{"compound": "bare (0001) face of ruthenium", "system": "reaction Hf(NMe2)4 → C8H23HfN4* + H* (by C-H scission; Hf(NMe2)4 = tetrakis(dimethylamido)hafnium) at a full inhibitor layer of thiophene (bound by thiophene → C4H4S*; 2.5 per nm²), 1.57 nm² cell", "method": "r²SCAN+rVV10", "Bader charge of the reacting Ru atom at the transition state [e]": 0.05, "Bader charge of the reacting C atom at the transition state [e]": 0.61, "Bader charge of the reacting H atom at the transition state [e]": -0.19}